Simulation summary

HSE06 predicts that monoclinic Cs4Au2O in C2/m has a computed minimum direct energy gap of 1.86 eV. HSE06 predicts that TlAuF6 in R-3m has a net magnetic moment μ of 0.0 μB per atom.